Computed values

WMoN2 in P3m1; DFT-PBEsol; electronic DOS in a window of about ±0.4 eV centered on the Fermi energy 0.383 states/eV per atom